First-principles data

When W on Sn's site in rutile SnO2 in P42/mnm (charge +1, spin 1/2, about D2h symmetry, nucleus: Sn with 6 O at 2.06 to 2.11 Å, 3.73 Å from the atom with the most spin, mean of 4 alike) is calculated with PBEsol on HSE06 geometries (remark: sensitive to the k-mesh; the isotropic part lacks core polarization), the isotropic ¹¹⁹Sn hyperfine coupling constant A_iso is -240 MHz and the anisotropic ¹¹⁹Sn hyperfine coupling constant b (A∥ = a + 2b) is -5.36 MHz. We ran r2SCAN on HSE06 geometries on the complex formed by the F interstitial and S replacing O in baddeleyite-type hafnium oxide (charge 0, spin 1/2, on the O site with 3 Hf at a mean 2.08 Å, about C1 symmetry, nucleus: S with 3 O at 2.24 to 2.53 Å, 4 Hf at 2.45 to 2.64 Å and 1 F at 2.54 Å, part of the defect and with the most spin) (remark: this charge is never the stable one) and found that its quadrupole coupling constant (QCC) eQV_zz/h for sulfur-33 is -27.9 MHz and its spin-up minus spin-down electron count in the atom's Voronoi cell is 0.500 electrons. We ran HSE on the Co interstitial in alpha-alumina (charge +2, spin 3/2, about Ci symmetry, nucleus: Al with 6 O at 1.83 to 2.03 Å, 3.7 Å from the atom with the most spin, mean of 2 alike) and found that its ²⁷Al nuclear quadrupole coupling constant (NQCC) is 2.68 MHz, its asymmetry parameter η is 0.85, its spin-up minus spin-down electron count in the atom's Voronoi cell is 0.002 electrons and its PAW-sphere p spin population of the atom is 0.001 electrons. We ran PBEsol on rescaled r2SCAN geometries on decohesion at a (111) layer of hafnium atoms substituting for rhodium in rhodium in #225 (1 Hf per 4 primitive in-plane unit cells (planar density 4.0 × 10¹⁴ cm⁻²), electrically neutral cell, fracture plane between layers initially 2.19 Å apart) (remark: the same calculation in r2SCAN missed its lab check; may be of another magnetic state) and found that its change in relaxed cleavage energy per hafnium atom (energy of segregation from the crystal to the cleaved surface, negative means embrittlement) is -0.05 eV and its relative change in relaxed cleavage energy compared with the pristine crystal is -0.7 %.